Simulation summary

According to HISS+SOC, VMg2N3 (C2/c, no. 15) (on the lattice of Mg2TaN3) has a computed minimum vertical band gap of 2.214 eV.